Crystal, Symmetry, System, Method, Remark, Result
monoclinic HfO2, P21/c, "As on O's site, charge +1, on the O site with 3 Hf at 2.04 to 2.14 Å, atom: O with 1 As at 1.98 Å and 3 Hf at 2.09 to 2.21 Å, 2.0 Å from the defect", DFT-r2SCAN, -, QTAIM atomic charge of O in the ground state -1.25 e; change in O Bader charge relative to the perfect crystal 0.04 e
(101) face of alpha-cristobalite SiO2 carrying 4.9 hydroxyls per square nanometre as single silanols, -, "surface O atom (bonded to Si, and to Hf of the adsorbate; 0.4 Å below the adsorbate-free surface's top heavy atom) beside the adsorbed product of the step O-Hf(C5H5)(NMe2)2* + H2 → O-HfH(C5H5)(NMe2)* + HNMe2 (earlier: HfCp(NMe2)3 binds at O-H and loses NMe2 as HNMe2), surface coverage 0.61 nm⁻²", r2SCAN on r2SCAN+rVV10 geometries, the product may have lower forms, "atoms-in-molecules (AIM) charge on O in the ground state -1.46 e; final-state Bader charge of O, including the core-hole charge -0.83 e"